{"compound": "GeSi3(100) surface", "space_group": "Pmmn, no. 59", "system": "H-terminated 5.8 Å slab", "method": "r²SCAN", "ionization potential (IP) [eV]": 4.94}
{"compound": "Hg2Zn3Se4Te(010) surface", "space_group": "Imm2, no. 44", "system": "film thickness 4.2 Å", "method": "HSE", "ionization potential (IP) [eV]": 5.27}
{"compound": "InAlTe3(100) surface", "space_group": "P2_1/c, no. 14", "system": "film thickness 12.4 Å", "method": "HSE", "ionization potential (IP) [eV]": 5.97}
{"compound": "CdZn4Se4Te(11-20) surface", "space_group": "R3m, no. 160", "system": "film thickness 4.1 Å", "method": "HISS+SOC", "ionization potential (IP) [eV]": 6.56}
{"compound": "Rb2TeO2F4", "space_group": "C2/m", "system": "(110) surface, 10.4 Å film", "method": "r²SCAN", "ionization potential (IP) [eV]": 5.96}
{"compound": "CaZnAsCl", "space_group": "R-3m, no. 166", "system": "isolated sheet, 2-layer slab", "method": "rVV10", "ionization potential (IP) [eV]": 4.92}
{"compound": "Sb6Se4Te5", "space_group": "C2/m", "system": "sheet, 2 layers", "method": "rVV10", "ionization potential (IP) [eV]": 5.05}
{"compound": "RbScHgBr6(11-20) surface", "space_group": "P312, no. 149", "system": "film thickness 10.6 Å", "method": "HSEsol", "ionization potential (IP) [eV]": 7.67}
{"compound": "SrLa2SnO6(001) surface", "space_group": "P2_1/c, no. 14", "system": "film thickness 12.0 Å", "method": "r2SCAN+D3(BJ)", "ionization potential (IP) [eV]": 5.15}
{"compound": "RbIF", "system": "(101)-oriented slab, approximately 8 Å thick, indexed in the unit cell of the ordered structure", "method": "GGA-PBEsol", "ionization potential (IP) [eV]": 4.24}
{"compound": "Ge3Si(110) surface", "space_group": "I-42d, no. 122", "system": "H-terminated 11.9 Å slab", "method": "HSE", "ionization potential (IP) [eV]": 4.70}
{"compound": "Sn3S5Se", "space_group": "P31m, no. 157", "system": "isolated sheet, 1-layer slab", "method": "LDA", "remark": "doubtful", "ionization potential (IP) [eV]": 6.65}
{"compound": "Mg2Al2Se3Te2", "space_group": "P-3m1, no. 164", "system": "isolated sheet, 1-layer slab", "method": "LDA", "ionization potential (IP) [eV]": 5.05}
{"compound": "RaO(110) surface", "space_group": "Fm-3m, no. 225", "system": "film thickness 22.1 Å", "method": "HSE", "ionization potential (IP) [eV]": 3.08}
{"compound": "Cs4KH5(11-20) surface", "space_group": "R-3m, no. 166", "system": "film thickness 8.6 Å", "method": "GAM", "ionization potential (IP) [eV]": 3.05}
{"compound": "KZnP", "space_group": "P63/mmc", "system": "(11-20) surface, 4.0 Å film", "method": "HSE", "ionization potential (IP) [eV]": 3.21}